high-temperature clinoenstatite (MgSiO3) / DFT (LDA) / smallest separation between any magnesium atom and another atom: 1.984 angstrom